DFT results

When a (110)-oriented surface of tetragonal ordered AlP<sub>0.5</sub>Sb<sub>0.5</sub> (I-42d) (film 8.2 angstroms in thickness) is calculated with PBEsol, the conduction band minimum below the vacuum level is 4.4 eV.
We ran r2SCAN on a (11-20)-oriented surface of hexagonal Na<sub>6</sub>AsBi (P-6m2) (film 5.2 angstroms in thickness) and found that its conduction band minimum below the vacuum level is 2.4 eV.
When the (10-10) surface of TlNO2 (P3121) (15.9 Å film) is calculated with HSE06 (remark: doubtful: the cells may differ in a second way, such as a distortion that only some of them made, so their differences needn't come from the stated change), the conduction band minimum below the vacuum level is 2.7 eV.
When a (111)-oriented surface of ceria (ceric oxide) (Fm-3m) (film 12.5 angstroms in thickness) is calculated with PBEsol, the conduction band minimum below the vacuum level is 4.4 eV. Measurements on CeO2 (Fm-3m) find an electron affinity of 4 eV (from conduction band minimum versus vacuum).
When the (11-20) surface of MgHg3ZnTe5 (R3m) (9.1 Å film) is calculated with MS-B86bl, the conduction band minimum below the vacuum level is 3.9 eV.
When a (11-20)-oriented film of AISe (AgInSe<sub>2</sub>) (thickness ≈ 9 Å, indices referred to the ordered cell) is calculated with r2SCAN, the conduction band minimum below the vacuum level is 4.6 eV.
We ran r2SCAN on a (010)-oriented surface of monoclinic Ca<sub>5</sub>ZnO<sub>6</sub> (C2/m) (film 10.0 angstroms in thickness) and found that its conduction band minimum below the vacuum level is 1.1 eV.
When a (010)-oriented surface of orthorhombic Ga<sub>3</sub>NP<sub>2</sub> (Imm2) (film 10.9 angstroms in thickness) is calculated with PBEsol, the conduction band minimum below the vacuum level is 4.8 eV.